With PBEsol, we obtain for TiTaNbMo6 in P312, No. 149 ((0001) biaxial strain, ε∥ = +1.5%, ε⊥ = 0) a DOS within ~0.2 eV of EF of 0.746 states/eV per atom, an elastic strain energy of 10.44 meV atom⁻¹ and an average in-plane stress (σxx + σyy)/2 (tensile > 0) of 7.379 GPa. With HSE06, we obtain for Ti6RuGa2 in P-62m, No. 189 a DOS within ~0.2 eV of EF of 0.776 states/eV per atom.